DFT-HSE06 run on cubic GaMo4S8 in No. 216 finished: average DOS within approximately ±0.4 eV of the Fermi level = 0.319 states/eV per atom, spin polarisation near the Fermi level = -68.84 %, largest atomic spin magnetic moment = 0.197 μ_B
DFT-r2SCAN run on rhombohedral Bi2Rh3S2 in No. 166, neutral Bi monovacancy (6-fold site), 28 atoms per supercell finished: average DOS within approximately ±0.4 eV of the Fermi level = 0.557 states/eV per atom
DFT-HSE06 run on MoSiC2 in P1, neutral Si vacancy (site 1 of 3), 24-atom cell finished: average DOS within approximately ±0.4 eV of the Fermi level = 0.302 states/eV per atom
DFT-PBEsol run on Co5Pt3Ni6 in P3m1, Al substituting for Ni (site 5 of 6), 4.17% Al finished: average DOS within approximately ±0.4 eV of the Fermi level = 1.226 states/eV per atom, spin polarisation near the Fermi level = -63.14 %, cell spin magnetic moment = 52.79 μ_B, largest atomic spin magnetic moment = 1.863 μ_B
DFT-r2SCAN run on monoclinic Bi2SnPd6 in No. 8, Ga replacing Sn, sublattice concentration 1/4 finished: average DOS within approximately ±0.4 eV of the Fermi level = 0.381 states/eV per atom
r2SCAN+rVV10 run on tetragonal Au2PdCr in No. 123 finished: average DOS within approximately ±0.4 eV of the Fermi level = 0.619 states/eV per atom, spin polarisation near the Fermi level = 73.70 %, largest atomic spin magnetic moment = 3.879 μ_B
BEEF-vdW run on orthorhombic TaTiO4 in No. 35 finished: average DOS within approximately ±0.4 eV of the Fermi level = 0.374 states/eV per atom, spin polarisation near the Fermi level = 60.21 %, largest atomic spin magnetic moment = 0.827 μ_B
DFT-r2SCAN run on orthorhombic FeV3N in No. 63 finished: average DOS within approximately ±0.4 eV of the Fermi level = 0.892 states/eV per atom
DFT-r2SCAN run on cubic CuNiScMg in No. 216 finished: average DOS within approximately ±0.4 eV of the Fermi level = 0.626 states/eV per atom
MS-PBEl run on tetragonal Ga4Ti2Sc in No. 139, neutral antisite Ga on the Sc sublattice, 28 atoms per supercell finished: average DOS within approximately ±0.4 eV of the Fermi level = 0.704 states/eV per atom
DFT-r2SCAN run on trigonal MnZr3Sc3As2 in No. 157, Na replacing Zr, sublattice concentration 1/9 finished: average DOS within approximately ±0.4 eV of the Fermi level = 0.883 states/eV per atom
DFT-PBEsol run on tetragonal ZnAuNi2 in No. 123, Cu replacing Zn, sublattice concentration 1/8 finished: average DOS within approximately ±0.4 eV of the Fermi level = 1.055 states/eV per atom, spin polarisation near the Fermi level = -26.88 %, cell spin magnetic moment = 4.225 μ_B, largest atomic spin magnetic moment = 0.277 μ_B
v2-sregTM run on triclinic Zn10Ag2La in No. 2 (remark: doubtful) finished: average DOS within approximately ±0.4 eV of the Fermi level = 0.379 states/eV per atom
HISS run on orthorhombic WV15 in No. 65, neutral vanadium monovacancy (site 4 of 7), 32 atoms per supercell finished: average DOS within approximately ±0.4 eV of the Fermi level = 1.007 states/eV per atom
DFT-r2SCAN run on NbAu2 in P6/mmm, Ta substituting for Nb, 1 in 9 finished: average DOS within approximately ±0.4 eV of the Fermi level = 0.342 states/eV per atom
DFT-HSE06 run on cubic W in No. 223 finished: average DOS within approximately ±0.4 eV of the Fermi level = 0.267 states/eV per atom
optB88-vdW run on rhombohedral Sn2Ru3S2 in No. 166, neutral antisite Sn on the Ru sublattice, 28 atoms per supercell finished: average DOS within approximately ±0.4 eV of the Fermi level = 0.648 states/eV per atom
DFT-HSE06 run on monoclinic Y3MgO in No. 12, B replacing O, sublattice concentration 1/7 finished: average DOS within approximately ±0.4 eV of the Fermi level = 0.492 states/eV per atom
r2SCAN+rVV10 run on tetragonal Ga2Ni5Si in No. 139 (remark: doubtful: the average over energy may be far from the value at the Fermi level itself, and can even change the other way) finished: average DOS within approximately ±0.4 eV of the Fermi level = 0.560 states/eV per atom
DFT-r2SCAN run on PtNi12Sb3 in P4/mmm finished: average DOS within approximately ±0.4 eV of the Fermi level = 1.127 states/eV per atom
DFT-r2SCAN run on Pt2AuCuPd4 in I4/mmm finished: average DOS within approximately ±0.4 eV of the Fermi level = 1.007 states/eV per atom
DFT-HSE06 run on Mn4FeNi5 in C2/m finished: average DOS within approximately ±0.4 eV of the Fermi level = 0.205 states/eV per atom, spin polarisation near the Fermi level = 9.05 %, largest atomic spin magnetic moment = 4.003 μ_B
HSE12s run on ε-Al8Fe5, As replacing Al (12-fold site), sublattice concentration 1/16 finished: average DOS within approximately ±0.4 eV of the Fermi level = 0.259 states/eV per atom, spin polarisation near the Fermi level = -8.30 %, cell spin magnetic moment = 24.23 μ_B, largest atomic spin magnetic moment = 2.980 μ_B
DFT-r2SCAN run on tetragonal PtRhSr2N in No. 123 finished: average DOS within approximately ±0.4 eV of the Fermi level = 0.339 states/eV per atom
DFT-r2SCAN run on cubic NpB12 in No. 225 finished: average DOS within approximately ±0.4 eV of the Fermi level = 0.326 states/eV per atom, spin polarisation near the Fermi level = 66.92 %, largest atomic spin magnetic moment = 3.176 μ_B
DFT-HSE06 run on orthorhombic Ga4FeSr in No. 51 finished: average DOS within approximately ±0.4 eV of the Fermi level = 0.297 states/eV per atom, spin polarisation near the Fermi level = -19.66 %, largest atomic spin magnetic moment = 2.567 μ_B
DFT (LDA) run on hexagonal Cu2Co5Ru in No. 187, Mn replacing Co (site 2 of 3), 20% Mn-doped (remark: doubtful) finished: average DOS within approximately ±0.4 eV of the Fermi level = 1.250 states/eV per atom, spin polarisation near the Fermi level = -12.51 %, cell spin magnetic moment = 4.098 μ_B, largest atomic spin magnetic moment = 1.415 μ_B
DFT (LDA) run on rhombohedral Ag3CuZn4 in No. 166 finished: average DOS within approximately ±0.4 eV of the Fermi level = 0.258 states/eV per atom, energy of mixing ΔE_mix (reference states: ZnAg and ZnCu, both in space group Fd-3m) = 20.59 meV per atom
DFT-r2SCAN run on hexagonal GaMnTiC in No. 187, neutral Ti monovacancy, 32 atoms per supercell finished: average DOS within approximately ±0.4 eV of the Fermi level = 0.493 states/eV per atom, spin polarisation near the Fermi level = 9.61 %, cell spin magnetic moment = 16.91 μ_B, largest atomic spin magnetic moment = 2.532 μ_B
DFT-PBEsol run on rhombohedral Cu4Co3 in No. 160 finished: average DOS within approximately ±0.4 eV of the Fermi level = 0.733 states/eV per atom, spin polarisation near the Fermi level = -51.63 %, largest atomic spin magnetic moment = 1.631 μ_B
vdW-DF run on orthorhombic GaRhY in No. 62, Zn replacing Ga, sublattice concentration 1/8 finished: average DOS within approximately ±0.4 eV of the Fermi level = 0.596 states/eV per atom
LAK run on cubic ScMg7 in No. 225, neutral Sc monovacancy, 64 atoms per supercell finished: average DOS within approximately ±0.4 eV of the Fermi level = 0.621 states/eV per atom